Compound	Space group	experimental value	Functional	Result
tetragonal barium holmium nickel oxide BaHoNi₂O₅	P4/mmm, tetragonal	-	r²SCAN	density ρ 7.60 g cm⁻³; decomposition energy ΔE_d (compound minus competing phases) 17 meV atom⁻¹; total density of states (TDOS) at E_F 0.10 per eV per atom
rhombohedral Li₂MoO₃(TeO₃)	R3, rhombohedral	Li2MoO3(TeO3) (P21/c): density = 4.548 g/cm³ (X-ray density, X-ray structure determination)	r²SCAN+rVV10	density ρ 4.81 g cm⁻³; decomposition energy ΔE_d (compound minus competing phases) 48 meV atom⁻¹; cohesive energy E_c 4.81 eV per atom
rhombohedral LiBa₄B₃N₆	R3m, rhombohedral	LiBa4B3N6 (cubic, Im-3m): density = 4.564 g/cm³ (X-ray density)	r²SCAN	density ρ 4.54 g cm⁻³; cohesive energy E_c 5.27 eV per atom
rhombohedral gallium aluminum selenide GaAlSe₂	R3m, rhombohedral	-	r²SCAN+rVV10	density ρ 4.29 g cm⁻³; decomposition energy ΔE_d (compound minus competing phases) 33 meV atom⁻¹; cohesive energy E_c 3.80 eV per atom
orthorhombic intermetallic Mg₃Hg₂Sn	Pmma, orthorhombic	-	PBEsol	density ρ 7.68 g cm⁻³; total density of states (TDOS) at E_F 0.34 per eV per atom
hexagonal radium strontium chloride Ra₂SrCl₆	P6̄2m, hexagonal	-	r²SCAN+rVV10	density ρ 4.84 g cm⁻³; decomposition energy ΔE_d (compound minus competing phases) -1 meV atom⁻¹; cohesive energy E_c 4.42 eV per atom
Cr3Si-type Mo₃Be	-	density = 8.425 g/cm³ (X-ray density)	r²SCAN+rVV10	density ρ 8.85 g cm⁻³; cohesive energy E_c 5.46 eV per atom; total density of states (TDOS) at E_F 0.755 per eV per atom
rhombohedral GeAsH	R3m, rhombohedral	-	PBEsol	density ρ 3.59 g cm⁻³
elpasolite Cs₂LiCeCl₆	-	-	r²SCAN+rVV10	density ρ 3.52 g cm⁻³; decomposition energy ΔE_d (compound minus competing phases) 7 meV atom⁻¹; cohesive energy E_c 4.03 eV per atom
tetragonal Cs₂AsCl₅	I4mm, tetragonal	-	r²SCAN+rVV10	density ρ 3.23 g cm⁻³; decomposition energy ΔE_d (compound minus competing phases) 36 meV atom⁻¹; cohesive energy E_c 3.06 eV per atom
hexagonal niobium hydride NbH₂	P6₃mc, hexagonal	NbH2 (Fm-3m): cohesive energy = 4.13 eV per atom	r²SCAN	density ρ 6.72 g cm⁻³; decomposition energy ΔE_d (compound minus competing phases) 30 meV atom⁻¹; cohesive energy E_c 3.94 eV per atom; total density of states (TDOS) at E_F 0.24 per eV per atom
tetragonal copper zinc thallium phosphide CuZnTlP₄	I4̄m2, tetragonal	-	r²SCAN+rVV10	density ρ 5.59 g cm⁻³; decomposition energy ΔE_d (compound minus competing phases) 133 meV atom⁻¹; cohesive energy E_c 3.27 eV per atom; total density of states (TDOS) at E_F 0.27 per eV per atom
TiMo	Pm-3m	-	r²SCAN	density ρ 7.62 g cm⁻³; decomposition energy ΔE_d (compound minus competing phases) 109 meV atom⁻¹; cohesive energy E_c 5.16 eV per atom; total density of states (TDOS) at E_F 1.81 per eV per atom
tetragonal intermetallic ZrNiAl₅	P4/mmm, tetragonal	-	PBEsol	density ρ 4.23 g cm⁻³; total density of states (TDOS) at E_F 0.37 per eV per atom
orthorhombic intermetallic HfGa	Cmcm, orthorhombic	-	r²SCAN	density ρ 11.16 g cm⁻³; decomposition energy ΔE_d (compound minus competing phases) -40 meV atom⁻¹; cohesive energy E_c 5.20 eV per atom; total density of states (TDOS) at E_F 0.45 per eV per atom
Cs2HfTe3	C2/m	-	r²SCAN+rVV10	density ρ 4.81 g cm⁻³; decomposition energy ΔE_d (compound minus competing phases) 62 meV atom⁻¹; cohesive energy E_c 3.79 eV per atom
anti-Th3P4-type La₄Sb₃	-	-	r²SCAN	density ρ 6.65 g cm⁻³; decomposition energy ΔE_d (compound minus competing phases) 7 meV atom⁻¹; cohesive energy E_c 4.66 eV per atom; total density of states (TDOS) at E_F 1.19 per eV per atom
hexagonal intermetallic BaPdBi	P6₃/mmc, hexagonal	-	r²SCAN	density ρ 7.87 g cm⁻³; decomposition energy ΔE_d (compound minus competing phases) -15 meV atom⁻¹; cohesive energy E_c 3.66 eV per atom; total density of states (TDOS) at E_F 0.85 per eV per atom
YNbN2	P63/mmc	-	r²SCAN	density ρ 7.16 g cm⁻³; cohesive energy E_c 6.68 eV per atom
monoclinic Hf(CN₂)₂	C2/c, monoclinic	-	r²SCAN	density ρ 3.76 g cm⁻³; decomposition energy ΔE_d (compound minus competing phases) 41 meV atom⁻¹; cohesive energy E_c 6.43 eV per atom
monoclinic Cs₂NaPS₄	C2, monoclinic	-	r²SCAN+rVV10	density ρ 2.92 g cm⁻³; cohesive energy E_c 3.46 eV per atom
KCu8Se8	Cmmm	-	r²SCAN	density ρ 5.29 g cm⁻³; cohesive energy E_c 3.36 eV per atom; total density of states (TDOS) at E_F 0.63 per eV per atom
orthorhombic calcium tin oxide CaSnO₃	Pnma, orthorhombic	density = 5.572 g/cm³ (perovskite type, X-ray cell volume)	r²SCAN	density ρ 5.55 g cm⁻³; cohesive energy E_c 5.27 eV per atom
Nb3B2N	Cmmm	-	r²SCAN	density ρ 7.69 g cm⁻³; decomposition energy ΔE_d (compound minus competing phases) 80 meV atom⁻¹; cohesive energy E_c 7.01 eV per atom; total density of states (TDOS) at E_F 0.41 per eV per atom
cubic RbNa₃HF₃	Pm3̄m, cubic	-	r²SCAN	density ρ 2.68 g cm⁻³; decomposition energy ΔE_d (compound minus competing phases) 157 meV atom⁻¹; cohesive energy E_c 3.24 eV per atom
trigonal iridium platinum boride IrPtB	P3̄m1, trigonal	-	r²SCAN+D4	density ρ 18.15 g cm⁻³; decomposition energy ΔE_d (compound minus competing phases) 70 meV atom⁻¹; total density of states (TDOS) at E_F 0.35 per eV per atom
YCo3O6	C2/m	-	r²SCAN	density ρ 5.60 g cm⁻³; decomposition energy ΔE_d (compound minus competing phases) 5 meV atom⁻¹; cohesive energy E_c 5.50 eV per atom
orthorhombic TiNF	Imma, orthorhombic	-	r²SCAN+rVV10	density ρ 3.62 g cm⁻³; decomposition energy ΔE_d (compound minus competing phases) 175 meV atom⁻¹; cohesive energy E_c 5.93 eV per atom
tetragonal beryllium fluoride BeF₆	I4/mmm, tetragonal	-	r²SCAN	density ρ 2.04 g cm⁻³; decomposition energy ΔE_d (compound minus competing phases) 237 meV atom⁻¹; cohesive energy E_c 2.59 eV per atom
Li3Ge	R-3m	-	r²SCAN	density ρ 2.59 g cm⁻³; decomposition energy ΔE_d (compound minus competing phases) -1 meV atom⁻¹; cohesive energy E_c 2.53 eV per atom; total density of states (TDOS) at E_F 0.15 per eV per atom
ThZn2	P63/mmc	-	r²SCAN	density ρ 9.32 g cm⁻³; cohesive energy E_c 3.28 eV per atom; total density of states (TDOS) at E_F 0.46 per eV per atom
hexagonal Pb₇O(BO₃)(CO₃)₃(OH)₃	P6₃mc, hexagonal	-	r²SCAN+rVV10	density ρ 7.17 g cm⁻³; decomposition energy ΔE_d (compound minus competing phases) -2 meV atom⁻¹; cohesive energy E_c 4.97 eV per atom